1. gaseous As(iPr)Cl2, name: dichloro(isopropyl)arsine: G0W0@ωB97X-D3(BJ)//ωB97X-D3(BJ) E_B of occupied level 1 (numbered from the HOMO, degenerate levels grouped) 9.7 eV, E_B of occupied level 2 (numbered from the HOMO, degenerate levels grouped) 11.4 eV, E_B of occupied level 3 (numbered from the HOMO, degenerate levels grouped) 11.7 eV, E_B of occupied level 4 (numbered from the HOMO, degenerate levels grouped) 12.5 eV, E_B of occupied level 5 (numbered from the HOMO, degenerate levels grouped) 12.8 eV, E_B of occupied level 6 (numbered from the HOMO, degenerate levels grouped) 13.2 eV
2. a regular Si-Si bond near the interface of SiO2 on Si(001) (model 2), 1.9 Å into the Si from interface 1, total charge 0, reaction: Si-Si + HCl → Si-Cl + H-Si: HISS (remark: one path at one site in one model; not checked against measurements) formation energy of the initial state from the neutral site and gas-phase HCl 0.73 eV, ΔE_TS vs. neutral site + HCl(g) 1.77 eV, E_FS − E(site⁰) − E(HCl, gas) 0.08 eV
3. amorphous In-Ga-Zn oxide (In:Ga:Zn = 2:3:1), Ga atom (bonded to 4 O; 3.18 Å from the defect) at an O vacancy (charge 0; the missing O was bonded to 2 Ga and 1 Zn; nearest metals Ga at 0.9 Å, Ga at 2.0 Å, Zn at 2.2 Å, Zn at 2.9 Å and Ga at 3.2 Å): HSE06 on r2SCAN geometries (remark: such values missed their lab check; a learned potential made the glass; includes a lasting rearrangement of the glass) nuclear quadrupole coupling constant C_Q of ⁷¹Ga 16.0 MHz
4. CoSi (No. 198), B at a vacancy trap on the Si sublattice, B coordinated by 7 Co and 6 Si: PBEsol on rescaled r2SCAN geometries (remark: not checked against measurements) binding energy of interstitial boron to the vacancy excluding ZPE (positive for attraction) 4.20 eV, energy released when the vacancy captures an interstitial B atom (positive if exothermic, with r²SCAN zero-point correction) 4.27 eV
5. rearranged form of bare β-Si3N4(0001), one impact of a neutral 35 eV Ar atom, incident along the normal, on a line that passes 1.78 Å from N 0.8 Å below the top and 0.46 Å from Si 1.9 Å below the top, slab at 0 K, depths below the host's highest atom, negative above it: r2SCAN molecular dynamics (remark: one trajectory, not a mean) ΔE_pot(t = 172.6 fs) 9.72 eV, ΔE_pot(t = 213.4 fs) 6.49 eV
6. monoclinic ZrO2 (P21/c), F on O's site next to Si on Zr's site, charge 0, spin 1/2, on the O site with 4 Zr at a mean 2.21 Å, about C1 symmetry, nucleus: O with 3 Zr at 2.08 to 2.18 Å, 2.67 Å from the atom with the most spin: r2SCAN on HSE06 geometries (remark: this charge is never the stable one; in a test radical the isotropic part was over 25% off the all-electron value) isotropic ¹⁷O HFCC -28.6 MHz, anisotropic ¹⁷O hyperfine coupling constant b (A∥ = a + 2b) -3.54 MHz
7. F-terminated m-HfO2(-111) (18.3 F nm⁻²), surface Hf atom (bonded to 3 O and 4 F, and to O of the adsorbate; 2.1 Å below the adsorbate-free surface's top heavy atom) beside intact adsorbed CF3COOH, surface coverage 0.76 nm⁻²: HSE06 ΔSCF on r2SCAN+rVV10 geometries (remark: its lab check passed, but had no case like this; the surface is metastable, as it has a lower form; its calibration, in a metal, may not carry over; a bond of the surface opens; less sure for a transition metal in a compound) Hf 4f7/2 binding energy (referenced to the vacuum level of the adsorbate-free surface, calibrated to one measured line) 25.02 eV
8. zinc-blende GaP (F-43m), vacancy of P next to interstitial H, charge +2, C3v symmetry: HSE06 at r2SCAN's lattice H–Ga bond length at the defect (64-site supercell, single k-point) 1.633 Å
9. ZnO, Re_Zn, charge +2, spin 3/2, about Cs symmetry, nucleus: Zn with 4 O at 1.92 to 2.09 Å, 3.06 Å from the atom with the most spin, mean of 2 alike: HSE06 hybrid DFT (remark: the isotropic part lacks core polarization) ⁶⁷Zn HFC tensor eigenvalue of least magnitude 7.46 MHz, principal component of A(⁶⁷Zn) with the second-largest absolute value 7.54 MHz, ⁶⁷Zn A-tensor principal value (largest by magnitude) 8.13 MHz
10. Al(CH3)2Cl* → Al(CH3)2* + Cl*, Al/Cu-terminated θ-CuAl2(101): rev-vdW-DF2 (remark: this method missed its lab check; the top lies below the separated reactants or products) E_TS − E_IS, with the adsorbed reactant as initial state 0.06 eV, transition-state energy relative to the gas-phase reactant -1.19 eV
11. amorphous SnO2 network, reaction Sn-O + NH3 → Sn-NH2 + H-O of one molecule with one Sn-O bond, in the transition state of attack at Sn bonded to 5 O, leaving O bonded to 3 Sn at 106° and 126° to the reacting bond, a single 2.05 Å bond selected for low TS energy: r2SCAN+rVV10 (remark: a learned potential made the glass; other bonds change too; the attacked bond doesn't fully break) net charge on the attacked Sn by Bader partitioning 2.49 e, Bader charge on the leaving O atom -1.30 e, Bader charge on the N atom of the molecule -1.42 e, QTAIM charge of the transferred H atom 0.63 e
12. O vacancy near the interface of ZrO2/SiO2 on Si(001), 0.1 Å on the a-SiO2 side of interface 3, the second one between SiO2 and ZrO2, site bonded to 3 Zr atoms: HSE06 hybrid DFT (remark: one site in one model; this method missed its lab check) a_iso (91Zr, atom with the most spin, q = +1) -328.6 MHz
13. β-Ga2O3, (Fe_Ga–Zn_Ga) defect complex, charge 0, spin 2, on the Ga site with 4 O at a mean 1.84 Å and the Ga site with 6 O at a mean 2.00 Å, about C1 symmetry, nucleus: O with 2 Ga at 1.85 to 1.94 Å and 1 Fe at 1.96 Å, 1.96 Å from the atom with the most spin: PBEsol on HSE06 geometries isotropic ¹⁷O HFCC -18.0 MHz, anisotropic ¹⁷O hyperfine coupling constant b (A∥ = a + 2b) -2.50 MHz, C_Q(¹⁷O) 3.99 MHz, ∫(ρ↑ − ρ↓) dV over the atom's Voronoi cell 0.191 electrons
14. H interstitial near the m-HfO2(001)/a-SiO2 interface, z = 0.2 Å into a-SiO2 (z = 0 at interface 2), nearest bonded atoms 1 O at q = +2, 1 Hf and 1 Si at q = -1: TASK (remark: one site in one model; includes a wider rearrangement of the stack; its rebonding leaves an atom further out short of a bond; the H stays a proton, with its electrons on the stack's own atoms; the same calculation in HSE06 missed its lab check) effective electron correlation energy, U_eff, of the defect in charge state +1 4.38 eV, effective electron correlation energy, U_eff, of the defect in charge state 0 -0.57 eV
15. CH3 adsorbed on Ni-terminated δ-Ni2Si(100) (axes b < a < c) precovered with 5.7 CO per nm², 1.05 nm² cell: optB88-vdW//rev-vdW-DF2 (remark: the same calculation in rev-vdW-DF2 missed its lab check on clean surfaces) adsorption energy E_ads (negative = bound) -2.04 eV, ΔE_ads relative to the clean surface (positive = weaker adsorption) 0.07 eV
16. InP, (Be_In–S_P) defect complex, charge 0, C3v symmetry, atom: the defect's Be, with 3 P and 1 S as neighbours: r2SCAN meta-GGA highest single-atom vibrational wavenumber with all other atoms frozen 439 cm^-1, single-atom vibrational frequency along the axis of intermediate stiffness with all other atoms frozen 439 cm^-1, ν̃_E (softest axis, all other atoms fixed) 276 cm^-1
17. V_O–2F complex near the o-Hf0.5Zr0.5O2(100)/a-Al2O3 interface, depth in a-Al2O3 = 0.7 Å, relative to interface 1: HISS (remark: one site in one model; shallow levels aren't counted) stable charge state with the Fermi level at the VBM of orthorhombic Hf0.5Zr0.5O2 2 e, favored charge state at E_F = E_C of orthorhombic Hf0.5Zr0.5O2 0.00 e
18. non-crystalline In-Ga oxide of metal composition In:Ga = 1:2, Ga atom (neighbours O at 1.83, 1.83 and 1.84 Å; H at 1.68 Å; nearest metal Ga at 3.00 Å; 1.68 Å from the defect) at an O vacancy holding two H (charge +2; as one H on metal and a hydroxyl; the missing O was bonded to 3 Ga; nearest metals Ga at 2.0 Å, Ga at 2.1 Å, Ga at 2.3 Å, Ga at 2.8 Å and Ga at 3.1 Å): HSE06 on r2SCAN geometries (remark: such values missed their lab check; a learned potential made the glass) nuclear quadrupole coupling constant C_Q of ⁷¹Ga -13.2 MHz, quadrupolar asymmetry parameter η_Q 0.78
19. bare molybdenum (110) substrate, band of the rock of CH3 bonded to C (mixed with the twist of CH2 bonded to C and S; the higher in wavenumber of 2 such; one mode per cell) at the reacting site after the step EtSH → SEt* + H* (EtSH dissociates at a bond to H), cell covering 1.1 square nanometres: DFT (PBEsol) (remark: not checked against measurements; the product may have lower forms) IR band intensity per simulation cell (electric field along the surface normal) 0.1 km/mol
20. T-phase (P42/nmc) Hf0.5Zr0.5O2 (100) film with 8 layers of metal ions and vacuum on both sides, cations ordered in alternating Hf and Zr planes, 3 HF added to each face of the 37 Å² surface cell, Miller indices for a 3.6 × 3.6 × 5.2 Å cell: one-shot HSE06 on r2SCAN+rVV10 orbitals and geometries (remark: not checked against measurements; it may have no barrier to the lower form; sensitive to the arrangement of H; only metastable; the k-mesh can miss a band edge) E_vac − E_CBM(bulk) at the surface with the higher vacuum level 2.58 eV, electron affinity χ of the lower-E_vac face, referenced to the bulk conduction band minimum 2.07 eV
21. aqueous reaction NH2OH + H16Si10 (SMILES [SiH2]1[SiH]2[SiH2][SiH]3[SiH2][SiH]1[SiH2][SiH]([SiH2]2)[SiH2]3) → H17NOSi10 (SMILES NO[Si]12[SiH2][SiH]3[SiH2][SiH]([SiH2][SiH]([SiH2]3)[SiH2]1)[SiH2]2) + H2, undissociated solutes at 1 mol L⁻¹ in pure water, no explicit solvent molecules: r2SCAN-D4/SMD//B3LYP-D4 (remark: checked against only a few measurements) free energy of reaction ΔG_r (T = 25 °C) -35.6 kJ mol⁻¹
22. C on N's site with added H near the interface of pseudomorphic Al0.25Ga0.75N on GaN(0001), depth 4.2 Å in the GaN, Ga-polar (0001) face against Al0.25Ga0.75N, interface 1: HSE06 hybrid DFT (remark: one site in one model; shallow levels aren't counted) q (E_VBM ≤ E_F ≤ E_CBM, GaN) 0.00 e
23. Ti2AlN (No. 194), MAX structure, stretched along [2-1-10] with every other stress component held at zero: r2SCAN meta-GGA (remark: this method missed its lab check; in r2SCAN an instability sets in before the peak) ideal tensile strength (first maximum of the true stress) 34.7 GPa, theoretical strength as a fraction of the modulus of elasticity E 0.114
24. adsorbate-free Nb(110) surface, ordered monolayer of the carboxylic acid C5H10O2 (R-COOH → RCOO* + ½ H2, R = butyl), surface density 4.34 molecules per nm², 1 in each cell: rev-vdW-DF2 (remark: this kind of calculation missed its lab check; such changes were mostly too negative; a carboxylate has bent over, and binds through its carbon too) overlayer-induced change in work function ΔW -1.23 eV
25. amorphous Ga-Zn oxide (Ga:Zn = 2:1), O atom (bonded to 2 Ga and 1 Zn; 3.02 Å from the defect) at interstitial H (charge +1; as a hydroxyl; nearest metals Ga at 2.4 Å, Ga at 2.5 Å, Zn at 2.5 Å, Ga at 2.6 Å and Ga at 3.4 Å): HSE06 on r2SCAN geometries (remark: such values missed their lab check; a learned potential made the glass; includes a lasting rearrangement of the glass) ¹⁷O NMR quadrupolar coupling parameter C_Q 4.62 MHz
26. 4H-SiC (No. 186), (P_Si–V_Si) defect complex, 4H polytype, charge -1, Cs symmetry, atom: the defect's P, with 4 C as neighbours: r2SCAN meta-GGA largest eigenvalue of the on-site force-constant matrix (all other atoms held fixed) 38.9 eV/Å², second-largest eigenvalue of the single-atom Hessian (all other atoms frozen) 29.0 eV/Å², on-site force constant along the softest direction (all other atoms fixed) 25.1 eV/Å²
27. Ga2O3 model cluster Ga(OH)2(H2O)-OGa(OH)2(H2O) at the second transition state of its gallium–oxygen bond scission by NH3 in aqueous medium, 3 further explicit waters, etchant at 1 mol/L, a path on which the metal first binds the new group; at this point: Ga-O breaks: B3LYP-D4/C-PCM magnitude of the imaginary vibrational frequency 78 cm^-1
28. the gas-phase dissociative ionization e⁻ + HfBr(NMe2) → HfBr + NMe2⁺ (rearranged) + 2 e⁻: r2SCAN-D4//ωB97X-D3(BJ) (remark: not checked against measurements; the spin-orbit correction may lower a closed shell slightly too much) thermodynamic energy threshold E_thr at 0 K 10.09 eV
29. the reactant complex of the gas-phase abstraction GeCl2 + SiCl3 → GeCl + SiCl4, doublet: ωB97X-D3(BJ) Ge–Cl separation for the bond that undergoes scission in the reaction 2.15 Å, Ge–Cl Mayer BO (bond cleaved in the reaction) 1.06, r_Si–Cl (bond formed during the reaction) 3.63 Å, Mayer bond order of the Si–Cl bond formed in the reaction 0.05
30. Ir(111) surface with a 1/4 ML (2×2) oxygen overlayer in fcc hollow sites, surface Ir atom (bonded to O and 9 Ir, and to N of the adsorbate; 1.1 Å below the adsorbate-free surface's top heavy atom; one of 2 alike) beside intact adsorbed NH, surface coverage 0.98 nm⁻²: PBEsol ΔSCF on r2SCAN+rVV10 geometries E_B(Ir 4f7/2) (E_F = 0, calibrated to one experimental line) 61.03 eV, Ir 4f7/2 binding energy shift relative to the substrate peak 0.22 eV
31. amorphous Al2O3 surface with F at an areal density of 7.2 atoms/nm², O atom (bonded to C; one of 5 alike) of intact adsorbed W(CO)6, surface coverage 0.90 nm⁻²: r2SCAN on r2SCAN+rVV10 geometries (remark: one small patch, and a learned potential made the glass; the surface is metastable, as it has a lower form) O Bader charge (ground state) -1.12 e, q_Bader(O) with the core hole (hole charge included) -0.67 e, core-hole-induced increase in the adsorbate's Bader electron count (overestimates CT) 0.05, range of initial-state O 1s core-level shifts among like atoms (max − min) 0.38 eV
32. one adsorbed Nb atom on an Ta(100) substrate: DFT (PBEsol) (remark: the same calculation in r2SCAN+rVV10 missed its lab check on barriers) E_d (hopping, easiest direction) 0.840 eV